Computed values

intermetallic MnFeIrNi5 (space group Pmm2, #25) / PBEsol / mass density: 11.04 g/cc / average nearest-neighbor distance: 2.473 Å / lattice parameter a: 3.548 Å / lattice constant b: 3.592 Å / unit-cell edge length c: 7.039 Å / average distance from the Ir site to its 12 nearest neighbors: 2.537 Å
CoNiGe2 (space group Pmc21), -2% biaxial strain in the (100) plane / PBE (remark: doubtful) / D(E) averaged from about 0.2 eV below to about 0.2 eV above E_F: 0.329 states/eV per atom